DFT results

Ga2O3 in the amorphous phase, Ga atom (neighbours O at 1.86, 1.90, 1.92, 1.97 and 1.99 Å; nearest metal Ga at 2.95 Å; 3.68 Å from the defect) at an O vacancy holding one H (charge 0; as H on metal; the missing O was bonded to 3 Ga; nearest metals Ga at 1.9 Å, Ga at 2.2 Å, Ga at 2.3 Å, Ga at 3.0 Å and Ga at 3.5 Å) | r2SCAN meta-GGA (remark: not checked against measurements; a learned potential made the glass; this method's Ga and In couplings were 30 to 70% too small in two measured radicals; the isotropic part lacks core polarization; this form is never the stable one in HSE06) | ⁶⁹Ga isotropic hyperfine coupling constant: 39.0 MHz | principal hyperfine parameter A_ii(⁶⁹Ga), smallest by absolute value: 36.6 MHz | ⁶⁹Ga HFC tensor principal value of intermediate magnitude: 37.2 MHz | ⁶⁹Ga hyperfine principal value (largest in magnitude): 43.2 MHz
amorphous Ga-Zn oxide (Ga:Zn = 1:1), Ga atom (neighbours O at 1.82, 1.83, 1.83 and 1.86 Å; nearest metal Ga at 3.00 Å; 4.67 Å from the defect) at an O vacancy holding one H (charge 0; as H on metal; the missing O was bonded to 3 Ga; nearest metals Ga at 1.9 Å, Ga at 2.0 Å, Ga at 2.4 Å, Zn at 2.9 Å and Zn at 3.4 Å) | LAK on r2SCAN geometries (remark: not checked against measurements; a learned potential made the glass; it may ionize in a larger cell; the isotropic part lacks core polarization; this form is never the stable one in HSE06) | ⁶⁹Ga isotropic hyperfine coupling constant: 101 MHz | principal hyperfine parameter A_ii(⁶⁹Ga), smallest by absolute value: 98.0 MHz | ⁶⁹Ga HFC tensor principal value of intermediate magnitude: 99.0 MHz | ⁶⁹Ga hyperfine principal value (largest in magnitude): 106 MHz
amorphous Ga-Zn oxide (Ga:Zn = 1:2), Ga atom (neighbours O at 1.83, 1.89 and 1.93 Å; nearest metal Zn at 2.74 Å; 2.14 Å from the defect) with the most spin in its sphere at an O vacancy holding one H (charge 0; as H on metal; the missing O was bonded to 2 Ga and 1 Zn; nearest metals Zn at 1.7 Å, Ga at 2.1 Å, Ga at 2.1 Å, Ga at 3.4 Å and Zn at 3.4 Å) | HSE06 on r2SCAN geometries (remark: not checked against measurements; a learned potential made the glass; it may ionize in a larger cell; this method's Ga and In couplings were 30 to 70% too small in two measured radicals; the isotropic part lacks core polarization; this form is never the stable one in HSE06) | ⁶⁹Ga isotropic hyperfine coupling constant: 3328 MHz | principal hyperfine parameter A_ii(⁶⁹Ga), smallest by absolute value: 3252 MHz | ⁶⁹Ga HFC tensor principal value of intermediate magnitude: 3255 MHz | ⁶⁹Ga hyperfine principal value (largest in magnitude): 3477 MHz